crystal & space group & system & theory & result \\
\hline
Ti3Ru2RhSiP2 & Amm2 & spin-orbit: if heavy & isotropic Eliashberg theory in r2SCAN & superconducting temperature by isotropic Eliashberg theory 4.2 K \\
ordered ZrRu$_{2}$Sn$_{0.5}$Ge$_{0.5}$ & P4/mmm & - & r2SCAN+rVV10 & formation energy -0.7 eV/atom \\
K$_{2}$OsO$_{2}$F$_{4}$ & I4/mmm & - & r2SCAN+rVV10 & calculated band gap 1.6 eV \\
Ca$_{8}$Mg$_{2}$NiPt & P422 & - & r2SCAN meta-GGA & formation energy -0.2 eV/atom \\
BaIr$_{2}$P$_{2}$ & P3$_{2}$21 & temperature: 300 & r2SCAN meta-GGA & lattice thermal conductivity along c at 300 K by the Boltzmann equation in r2SCAN 8.40 W/(m K) \\
LiIrSe2 & P-3m1, trigonal & - & r2SCAN+rVV10 & density 8.32 g/cm³; energy above competing phases 19 meV/atom; cohesive energy 4.40 eV/atom \\
TiNbO$_{4}$ & P2$_{1}$ & - & r2SCAN+U & density 5.40 g/cm³ \\
WRu$_{3}$ & P$\bar{6}$m2 & - & r2SCAN, with independent particles & film's extinction coefficient k at 193 nm 2.92; film's refractive index n at 193 nm 0.96; thickness for an optical density of 3 at 193 nm 38 nm \\